Calculated properties

* aqueous equilibrium [WO4]²⁻ + Cl⁻ + H2O + H⁺ ⇌ [WO2Cl(OH)3]²⁻: ωB97M-V/SMD//B3LYP-D4 with no outer waters and a literature proton hydration energy (remark: not checked against measurements, and ωB97M-V/SMD's mean absolute error on binding constants is 8.1 log units) base-10 logarithm of the equilibrium constant at 25 °C 3.4, standard free energy of reaction (ΔG°_r, 25 °C) -19.3 kJ/mol
* Ti(OMe)4 adsorbed on amorphous HfO2 with 6.7 OH per nm², coverage 0.84 per nm², intact: r2SCAN+rVV10 (remark: one small patch, and a learned potential made the glass; a bond of the surface opens) Q_Bader(adsorbate), net -0.07 e, shift in the local vacuum level above the surface upon adsorption -0.28 eV
* sp²-bonded a-BN with one extra Ca atom, mean over cells' lowest sites: r2SCAN (remark: not checked against measurements; the glass is a bond-switching model; the guest binds to a flaw of the glass in some cells; a charge between them is left out, as it didn't stay on the guest) (2+/0) charge transition level above the VBM 0.87 eV
* O vacancy holding two H in amorphous In-Ga-Zn oxide (In:Ga:Zn = 5:1:6), mean over sites: DD-PBE0 + transition-state theory with r2SCAN prefactors (remark: a learned potential made the glass; not checked against measurements) log10(rate/s⁻¹) at T = 100 °C, metal-bound H hopping to another metal by the lowest-barrier path, charge 0 3.7, log10(rate/s⁻¹) at T = 250 °C, metal-bound H hopping to another metal by the lowest-barrier path, charge 0 6.3, log10(rate/s⁻¹) at T = 400 °C, metal-bound H hopping to another metal by the lowest-barrier path, charge 0 7.8
* a-MgSiO₃, reaction Si-O + NH3 → Si-NH2 + H-O of one molecule with one Si-O bond, at one 1.56 Å bond picked for a low transition state and for a low product, with the attacked Si bonded to 4 O, and the leaving O to 1 Si and 1 Mg at an angle of 135° to the bond: r2SCAN+rVV10 (remark: not checked against measurements; a learned potential made the glass; other bonds change too; the search is unsure in glasses with a metal) E(pre-reaction complex) − E(empty glass) − E(free molecule) -1.22 eV
* tetragonal polymorph of Hf₀.₅Zr₀.₅O₂ (P42/nmc) with 12.5% of its cation sites taken by Gd and 12.5% by Nb, stress-free, one quasi-random Hf12Zr12Gd4Nb4O64 cell: PBEsol (remark: the same calculation in r2SCAN+rVV10 missed its lab check) energy referenced to the polar Pca21 structure -13.1 meV per formula unit
* gas-phase dissociative electron attachment e⁻ + iPrNH2 → CH3CHNH2⁻ + CH3, parent molecule: isopropylamine: ωB97M-V//ωB97X-D3(BJ) (remark: not checked against measurements) thermochemical reaction threshold ΔE(0 K) 3.98 eV
* polar orthorhombic (Pca21) HfO2 with Ce on 6.25% of the cation sites, (111) film at +2% biaxial strain, one quasi-random Hf30Ce2O64 cell: r2SCAN (remark: not checked against measurements) unit-cell parameter a 5.316 Å, b-axis lattice constant 5.104 Å, lattice parameter c 5.123 Å